DFT results

* amorphous phase of InGaZnO4 (270 K/ps quench), Zn atom (bonded to 4 O at 1.88 to 2.47 Å), melt-quench model no. 3, without defects: HSE06 on r²SCAN geometries (remark: such values missed their lab check; a learned potential made the glass) quadrupole coupling C_Q of ⁶⁷Zn 45.6 MHz
* reaction Rh(acac)(cod)(g) + 11 (CH3)2NNH2(g) → Rh(s) + 11 CH3NCH2(g) + 11 HCN(g) + 2 CO(g) + 41/2 H2(g), acac: acetylacetonate, cod: 1,5-cyclooctadiene: rev-vdW-DF2 (remark: this method missed its lab check, putting depositions too far uphill) electronic reaction energy 24.14 eV, reaction free energy with each gas at 1 bar (200 °C) -4.55 eV, reaction free energy with each gas at 1 bar (300 °C) -9.28 eV, reaction free energy with each gas at 1 bar (400 °C) -14.07 eV
* Ge1 Ir1 [Pnma], geometry optimized at the r²SCAN level, axis convention b < a < c: r²SCAN with spin–orbit coupling + Boltzmann transport with a constant mean free path (remark: not checked against measurements) transverse orbital magnetoresistance Δρ/ρ (averaged over three axes, with field times mean free path at 100 T nm) 1.4 %, transverse orbital magnetoresistance Δρ/ρ (averaged over three axes, with field times mean free path at 1000 T nm) 37 %, longitudinal orbital magnetoresistance Δρ/ρ (averaged over three axes, with field times mean free path at 100 T nm) 0.46 %, longitudinal orbital magnetoresistance Δρ/ρ (averaged over three axes, with field times mean free path at 1000 T nm) 14 %
* reaction Ni(dmap)2* + H* → Ni(dmap)* + Hdmap* on Ni/Si-terminated NiSi(111), Hdmap: 1-dimethylamino-2-propanol, dmap: 1-dimethylamino-2-propoxide: harmonic transition-state theory on optB88-vdW//rev-vdW-DF2 (remark: the same calculation in rev-vdW-DF2 missed its lab check on barriers; the saddle is only one stage's, and another may be higher; DFT didn't follow the whole path) log10 of the forward rate constant in s⁻¹ (200 °C, per site at unit coverages) 1.9, log10 of the forward rate constant in s⁻¹ (300 °C, per site at unit coverages) 3.9, log10 of the forward rate constant in s⁻¹ (400 °C, per site at unit coverages) 5.3, log10 of the backward rate constant in s⁻¹ (300 °C, per site at unit coverages) -10.2
* gaseous AsHI, name: hydridoiodoarsenic: B2GP-PLYP-D3(BJ)//ωB97X-D3(BJ) (remark: not checked against measurements) vertical ionization energy 8.43 eV, adiabatic ionization energy 8.42 eV, adiabatic electron affinity 1.65 eV
* am-HfO2 with a surface OH concentration of 6.7 per nm², C atom (bonded to 3 H and S) of intact adsorbed MeSH, at a coverage of 0.84/nm²: PBEsol ΔSCF on r²SCAN+rVV10 geometries (remark: not checked against measurements; one small patch, and a learned potential made the glass) core-level C 1s binding-energy shift (relative to C bonded to 3 H and S in gaseous MeSH) -1.33 eV
* GaN in the flat-layer P6_3/mmc-type hexagonal structure (planarity imposed), with Mg on 16.7% and Zr on 16.7% of cation sites, fully relaxed, single Ga32Mg8Zr8N48 SQS: HSE06 on r²SCAN+rVV10 geometries (remark: not checked against measurements) energy relative to the wurtzite phase 233.2 meV per formula unit
* As dangling bond (backed by one As, one Ga and one In) with added OH near the interface of Al2O3 on As-terminated In0.5Ga0.5As(001), at a depth of 0.9 Å in In0.5Ga0.5As, measured from interface 1 between its upper As-terminated (001) face and Al2O3: HSE06 (remark: one site in one model; the carrier is trapped on other atoms nearby; the site was built around H, so may be tight; a lower structure may be missing; the passivant doesn't stay bonded at the defect; the defect moves or rebonds away from this site; not checked against measurements) binding energy (positive if bound) relative to a free OH radical (Fermi level at the VBM of In0.5Ga0.5As) 3.59 eV
* F_O in amorphous In-Ga oxide (In:Ga = 1:2), O site, originally CN = 3 with r(O–Ga) = 1.87, 1.88, 2.04 Å: DD-PBE0 (remark: a learned potential made the glass; not checked against measurements; one site in one model) transition level below conduction band (+1/-1) -0.23 eV
* H-terminated Si(111), reaction SiHCl3(g) + H* → SiHCl2* + HCl(g) (exchange with a surface group; the two bonds swap partners) at a surface Si atom, in-plane supercell area of 1.15 nm²: HSE06-D3(BJ)//r²SCAN+rVV10 with a CCSD(T) cluster correction (remark: not checked against measurements) activation barrier (from the adsorbed state) 2.49 eV, transition-state energy (relative to the separated reactants) 2.16 eV, reverse barrier (from the adsorbed products) 1.87 eV, overall barrier (largest rise from any state to a later one, desorption included) 2.49 eV
* clean Ru(0001) surface, surface Ru atom (bonded to 9 Ru, and to O of the adsorbate; level with the adsorbate-free surface's top heavy atom; one of 2 alike) beside intact adsorbed benzaldehyde, at a coverage of 0.99/nm²: r²SCAN ΔSCF on r²SCAN+rVV10 geometries (remark: its lab check passed, but had no case like this) core-level Ru 3d5/2 binding energy (from the Fermi level, calibrated to one measured line) 279.68 eV, core-level Ru 3d5/2 binding-energy shift (relative to the substrate's own line) -0.32 eV, initial-state part of the Ru 3d5/2 shift (relative to the substrate's own line) -0.24 eV, final-state (screening) part of the Ru 3d5/2 shift (relative to the substrate's own line) -0.08 eV
* zinc-blende InP [F-43m], interstitial Ti: r²SCAN+rVV10 (remark: the spin is unsure; a lower state may be missing) unpaired electrons (charge +3) 1, unpaired electrons (charge +2) 2, unpaired electrons (charge +1) 3, local moment on the Ti atom (charge +3, in its PAW sphere) 0.71 μB, local moment on the Ti atom (charge +2, in its PAW sphere) 1.24 μB, local moment on the Ti atom (charge +1, in its PAW sphere) 1.88 μB
* beta-Si3N4, H–C defect pair (H_{i}–C_{Si}), charge -1, Cs symmetry, local vibrational mode: the 3rd highest of 4 found about its light atoms, a bend or wag of H across its bond to C: PBEsol at r²SCAN's lattice (remark: the defect has a further local mode, which wasn't calculated) harmonic wavenumber 1341 cm-1
* amorphous indium gallium zinc oxide with an atomic ratio of In:Ga:Zn = 10:1:1, Ga atom (bonded to 4 O; 3.49 Å from the defect) at an O vacancy holding two H (charge +2; as one H on metal and a hydroxyl; the missing O was bonded to 2 In, 1 Ga and 1 Zn; nearest metals In at 2.1 Å, Zn at 2.2 Å, In at 2.2 Å, Ga at 2.4 Å and Ga at 3.7 Å): r²SCAN (remark: not checked against measurements; a learned potential made the glass; without the cell's charged background, about 0.2 eV higher per unit of positive charge; with the core hole its sign may differ) initial-state Ga 1s binding-energy shift (relative to its element's mean in the defect-free film) 0.06 eV, initial-state Ga 1s binding-energy shift (relative to the same atom without the defect) 0.18 eV
* the gas-phase dissociative ionization e⁻ + InBr3(thf) → InBr3⁺ + THF + 2 e⁻, thf: tetrahydrofuran: B2GP-PLYP-D3(BJ)//ωB97X-D3(BJ) (remark: not checked against measurements) thermochemical threshold energy at 0 K 11.32 eV
* the reaction SiBr2N(CH3)2* → SiBrN(CH3)2* + Br* on Si-terminated tetragonal WSi2(112): r²SCAN+rVV10//rev-vdW-DF2 (remark: the same calculation in rev-vdW-DF2 missed its lab check) activation barrier from the adsorbed reactant 0.13 eV
* (101) face of alpha-cristobalite SiO2 carrying 4.9 hydroxyls per square nanometre as single silanols, surface O atom (bonded to 2 Si, and to C of the adsorbate; 1.8 Å below the adsorbate-free surface's top heavy atom) beside intact adsorbed CH2, at a coverage of 0.61/nm²: HSE06 ΔSCF on r²SCAN+rVV10 geometries (remark: its lab check passed, but had no case like this; at best metastable, as a reacted form is lower) core-level O 1s binding energy (from the vacuum level of the adsorbate-free surface, calibrated to one measured line) 539.95 eV, core-level O 1s binding-energy shift (relative to the substrate's own line) 2.00 eV
* Mo(110) slab with a p(2×1) array of O adatoms in threefold-coordinated hollows (½ monolayer), C atom (in C4H10AlO; bonded to 3 H and C; one of 2 alike) of reacted AlMe2(OiPr) (split into C4H10AlO (on Mo and O) and CH3 (on Mo)), at a coverage of 0.89/nm²: PBEsol ΔSCF on r²SCAN+rVV10 geometries (remark: its lab check passed, but had no case like this; other products may be lower; the hole is probably overscreened in this small cell) core-level C 1s binding energy (from the Fermi level, calibrated to one measured line) 285.11 eV
* Ta(NH3)I3* → TaI3* + NH3* on TaN(10-11) (ε phase, N-term.): r²SCAN+rVV10//rev-vdW-DF2 (remark: this method puts whole depositions too far uphill) reaction energy (each species adsorbed separately) -0.73 eV
* O vacancy holding one H in amorphous Ga-Zn oxide (Ga:Zn = 1:1), net charge +1, bond lengths: H-Zn 1.72/1.83 Å, H-Ga 2.08 Å, closest H-O contact: 2.46 Å: r²SCAN (remark: a learned potential made the glass; this method's wavenumbers just missed their lab check) highest harmonic wavenumber of H 1382 cm-1, Bader charge of H -0.47 e
* fcc Ni, Cu at a substitutional site: GGA-PBEsol (remark: the same calculation in RPBE missed its lab check) relaxation volume 0.8 Å³, slope of the formation energy with tensile biaxial strain in the (111) plane -16 meV/%, slope of the formation energy with tensile strain under uniaxial stress along [100] -3 meV/%
* gaseous Ni(dmap)⁻, anion of: (1-dimethylamino-2-propoxo)nickel: ωB97M-V//ωB97X-D3(BJ) (remark: a ground state's spin is unsure) ground-state spin multiplicity 3
* amorphous In-Ga-Zn oxide (In:Ga:Zn = 1:3:6), O atom (bonded to 1 Ga and 2 Zn; 3.47 Å from the defect) at interstitial H (charge -1; as H on metal; nearest metals Ga at 1.6 Å, In at 2.4 Å, Zn at 2.9 Å, Ga at 2.9 Å and Ga at 3.0 Å): r²SCAN (remark: not checked against measurements; a learned potential made the glass; usually not the lowest form at this charge; without the cell's charged background, about 0.2 eV higher per unit of positive charge; with the core hole its sign may differ) initial-state O 1s binding-energy shift (relative to its element's mean in the defect-free film) -0.44 eV, initial-state O 1s binding-energy shift (relative to the same atom without the defect) -0.01 eV
* asymmetric tilt boundary between (-6 6 5) and (1 -1 -3) planes of two fcc Cu grains rotated by 34.3° about [110]: r²SCAN + Landauer transport (remark: this method missed its lab check; may depend on the cell's size) specific resistance 0.179 fΩ m², mean electron reflection probability (incident from the (-6 6 5) grain) 15.8 %, mean electron reflection probability (incident from the (1 -1 -3) grain) 17.7 %, Landauer conductance per area 0.9354 ×10¹⁵ S/m²